PtSeTe (space group P3m1, no. 156), Fe on the Pt site (Fe_Pt), 1 in 9; GGA-PBE (remark: doubtful); density of electronic states g(E) within roughly 0.4 eV on either side of the Fermi level: 0.400 states/eV per atom
Ru₂ZnSi (space group P4/mmm, no. 123), Fe on the Ru site (Fe_Ru), 6.25% Fe; GGA-PBE; density of electronic states g(E) within roughly 0.4 eV on either side of the Fermi level: 0.701 states/eV per atom; spin polarization around the Fermi energy: -10.07 %; total spin magnetic moment of the cell: 3.245 μ_B; largest atomic spin magnetic moment: 2.327 μ_B
Y₅Ir₃ (space group P4/ncc, no. 130); GGA-PBEsol; density of electronic states g(E) within roughly 0.4 eV on either side of the Fermi level: 0.673 states/eV per atom
TaTi₂Ge₂Si₄ (space group P2, no. 3); optB88-vdW; density of electronic states g(E) within roughly 0.4 eV on either side of the Fermi level: 0.349 states/eV per atom; Ta₃Ge₂Si₄–Ti₃Ge₂Si₄ mixing energy (C222 endmembers as reference): -19.91 meV atom⁻¹
6R-CaSi₂ (space group R-3m, no. 166), Al on the Si site (Al_Si) (site 1 of 2), 25% Al; r2SCAN+D4; density of electronic states g(E) within roughly 0.4 eV on either side of the Fermi level: 0.245 states/eV per atom
Rb (space group Im-3m, no. 229); WC; density of electronic states g(E) within roughly 0.4 eV on either side of the Fermi level: 0.668 states/eV per atom
Sr₂TiMoO₆ (space group I4/m, no. 87); GGA-PBE; density of electronic states g(E) within roughly 0.4 eV on either side of the Fermi level: 0.312 states/eV per atom
PtPdSe₄ (space group P2/m, no. 10); optB88-vdW; density of electronic states g(E) within roughly 0.4 eV on either side of the Fermi level: 0.360 states/eV per atom